{"compound": "monoclinic ZrO2", "space_group": "P21/c", "system": "F on O's site next to interstitial F, charge -1, spin 1/2, on the O site with 3 Zr at a mean 2.09 Å, about C1 symmetry, nucleus: Zr with 7 O at 2.05 to 2.21 Å, 4.08 Å from the atom with the most spin", "method": "HSE06", "local spin population from Voronoi analysis [electrons]": 0.009, "s-orbital spin population in the atom's PAW sphere [electrons]": 0.002, "d contribution to the site's PAW-sphere spin magnetisation [electrons]": 0.007}